## wurtzite gallium mononitride in P63mc, No. 186, B-on-N substitution, charge state +4, B relaxed off-center, resembling an interstitial–vacancy pair
DFT-HSE06 results
remark: from a small supercell, whose images affect the defect strongly; the force constants are rough
stretching force constant between B and N (the nearest N among the neighbors of B and of its starting site): 14.3 eV/Å²
stretching force constant between B and N (the 2nd to 3rd nearest N among the neighbors of B and of its starting site): 13.2 eV/Å²
stretching force constant between B and Ga (the 3 nearest Ga among the neighbors of B and of its starting site): 7.5 eV/Å²
stretching force constant between B and Ga (the 4th to 5th nearest Ga among the neighbors of B and of its starting site): 3.1 eV/Å²
stretching force constant between B and Ga (the 6th nearest Ga among the neighbors of B and of its starting site): 0.4 eV/Å²
stretching force constant between B and Ga (the 7th nearest Ga among the neighbors of B and of its starting site): 0.1 eV/Å²